Calculated properties

| Crystal | Symmetry | Theory | Sb–neighbour distance averaged over the 6 closest atoms [angstrom] |
|---|---|---|---|
| LiSrSbTe3 | P2_1/m | HSE06 | 3.076 |